Computed values

Calculations on orthorhombic Cu$_{5}$LiSi$_{2}$ (Pmm2) with r2SCAN yield a magnetic moment per atom of 0.00 μB/atom.

Calculations on Be2Si (Fm-3m) with PBE yield a V/N of 12.3 Å³ per atom.

Calculations on cubic Al$_{3}$LiP$_{4}$Zn (P-43m) with r²SCANh yield a V/N of 18.8 Å³ per atom.

With r²SCAN+U+rVV10, we obtain for tetragonal Br$_{5}$CoCs$_{3}$ (I4/mcm) (remark: the magnetic order is undecided) a site magnetic moment (max.) of 2.59 μ_B, a saturation magnetization of 0.10 T and a magnetic energy difference ΔE = E$_{other}$ − E$_{FM}$ (lowest-energy other order) of 0.0 meV per magnetic atom.

With r2SCAN, we obtain for rhombohedral InIrS$_{3}$ (R-3) (NSP calculation) a V/N of 19.3 Å³ per atom.

With r2SCAN, we obtain for FeH3 (Pm-3m) a V/N of 4.7 Å³ per atom.

Calculations on Heusler Cu$_{2}$GaSc (Fm-3m) with PBE yield a D$_{calc}$ of 6.74 g cm⁻³, an energy relative to the most stable decomposition products of -6 meV per atom, a cohesive energy of 3.83 eV/atom and a DOS at the Fermi level of 0.36 per eV per atom.

With r²SCAN+U, we obtain for tetragonal Cr$_{2}$NiO$_{4}$ a D$_{calc}$ of 5.24 g cm⁻³. When Cr2NiO4 (spinel, Fd-3m) is measured, the density is 5.27 g/cm³.

Calculations on rhombohedral CdO$_{3}$Te (R-3) with HSE06 yield a theoretical smallest direct band-gap energy E$_{g}$,dir of 4.26 eV.

With r²SCAN+U, we obtain for orthorhombic Fe$_{2}$LaNdO$_{6}$ (Pmc2$_{1}$) (remark: 4f moments left out) a site magnetic moment (max.) of 3.92 μ_B, a saturation magnetization of 0.00 T and a magnetic energy difference ΔE = E$_{other}$ − E$_{FM}$ (lowest-energy other order) of -233 meV per magnetic atom.

Calculations on tetragonal LiMn$_{2}$P$_{2}$Rb (P4/nmm) with r²SCAN+rVV10 yield a theoretical band gap of 0.88 eV.

With r²SCAN+D3, we obtain for SrGa2Se4 (Ama2) a V/N of 26.6 Å³ per atom.